Computed values

DFT-LDA gives trigonal SnVSe2Te2 in P3m1, no. 156 (remark: doubtful: it includes the strain energy of another functional's geometry) a formation energy of -0.21 eV per atom. r²SCAN predicts that rock-salt magnesium selenide (remark: without LO-TO splitting) has a highest zone-center phonon frequency of 183 cm⁻¹. BEEF-vdW gives cubic ScCo3B in Pm-3m, no. 221 a formation energy of -0.36 eV per atom. GGA-PBEsol predicts that trigonal cerium oxyselenide in P-3m1, no. 164 has a formation energy of -3.00 eV per atom. MS1 gives orthorhombic LaAlTa2O8 in Cmmm, no. 65 a formation energy of -3.01 eV per atom. r²SCAN gives tetragonal BeOsPb in I4mm, no. 107 a volume of 16.1 Å³ per atom. PBE0-1/3 gives AgLi4NBr2 in R-3m (on the lattice of NaLi4NBr2) a lowest optical phonon at the zone centre (negative if imaginary) of 51.20 cm⁻¹. GGA-PBEsol gives monoclinic Ir2Cu2Ni in C2/m, no. 12 (remark: doubtful: it relaxed to a cell whose proportions differ from the given one's by over 8%) a transverse speed of sound in a polycrystal of 2.801 km/s and an elastic Debye temperature of 400.7 K. WC gives orthorhombic CsRbPdH4 in Pmmm, no. 47 a calculated band gap of 1.66 eV. Measurements on Si0.5Ge0.5 (alloy, amorphous) find an optical gap of 1.43 eV (film, hydrogenated a-Si,Ge:H, about 50 at.% Ge, magnetron sputtered, Tauc plot). GW (G₀W₀@HSE06) gives orthorhombic ordered Si0.5Ge0.5 in Pnnm, no. 58 a calculated band gap of 1.03 eV. r²SCAN gives TiIr2Au in P4/mmm a formation energy of -0.49 eV per atom. DFT-LDA gives monoclinic Cu2B2STeSe2 in C2, no. 5 a hole mass (harmonic mean over directions) of 0.259 m_e and an energy of mixing from Cu2B2SSe3 and Cu2B2STe3 in the C2 structure of 14.66 meV/atom. HSE predicts that tetragonal YCuMnGe2 in I-4m2, no. 119 (+0.75% uniaxial strain along [110]) has a calculated band gap of 0.00 eV. GGA-PBEsol gives Ti4WV3C4 in R3m (remark: without LO-TO splitting) a highest zone-center phonon frequency of 750 cm⁻¹. DFT-LDA predicts that ScSb3Se4Te2 in Pm has a formation energy of -0.50 eV per atom. r²SCAN-L gives monoclinic Ba2Sb2O2Te3 in C2/m, no. 12 (remark: doubtful) a mean electron effective mass of 0.28 electron masses. M06-SX gives tetragonal LaYV2O8 in I-4m2, no. 119 a calculated smallest direct gap of 5.235 eV. GGA-PBEsol gives rhombohedral LiYTe2 in R-3m, no. 166 a bulk modulus of 36 GPa. r²SCAN predicts that double perovskite strontium aluminum niobate (-1% biaxial strain in the (001) plane) has a volume of 11.7 Å³ per atom. r²SCAN+SOC predicts that orthorhombic ordered Ba0.5Sr0.25Ca0.25 in Cmm2, no. 35 has a calculated band gap of 0.00 eV. GGA-PBEsol predicts that triclinic BeAl2Te3Se in P1, no. 1 has a formation energy of -0.47 eV per atom. GGA-PBEsol predicts that orthorhombic In2Ga3P2As3 in Imm2, no. 44 (+1% biaxial strain in the (001) plane) has a calculated band gap of 0.24 eV. HSE gives Nb3Pt2 in I4/mmm (remark: without LO-TO splitting) a highest zone-center phonon frequency of 244 cm⁻¹. BEEF-vdW predicts that tetragonal ZnInGaS4 in I-4, no. 82 (on the lattice of ZnInGaSe4) has a lowest optical phonon at the zone centre (negative if imaginary) of 80.57 cm⁻¹. HISS predicts that tetragonal Cu4Ag4Ge in I4/mmm, no. 139 (remark: doubtful) has a density of states within about 0.2 eV of the Fermi level of 0.194 states/eV per atom. r²SCAN predicts that monoclinic W3Te5Se in Cm, no. 8 has a hole mass (harmonic mean over directions) of 1.236 m_e. CHGNet 0.3.0 (machine-learned potential) gives cubic Ni3ZnC in Pm-3m, no. 221 (-0.8% biaxial strain in the (001) plane) a volume of 10.5 Å³ per atom. AM05 gives tetragonal Ir2PdGa3 in P4/mmm, no. 123 a density of states within about 0.4 eV of the Fermi level of 0.266 states/eV per atom. DFT-LDA predicts that monoclinic ordered MgS0.6Se0.4 in Cm, no. 8 (+1.2% biaxial strain in the (001) plane) has an energy relative to the unstrained cell of 1.242 meV/atom and a mean in-plane stress, positive in tension of 0.723 GPa. HISS predicts that tetragonal Ga5NAs4 in I-4, no. 82 has a transverse speed of sound in a polycrystal of 3.295 km/s and an elastic Debye temperature of 403.8 K. Measurements on AlP (zincblende, F-43m) find a static permittivity of 9.8. SG4 gives tetragonal aluminium phosphide in P4_2/mnm, no. 136 a static dielectric constant of 10.4. HSE predicts that Ca2Pd4SiGeP2 in Amm2 has a formation energy of -0.93 eV per atom.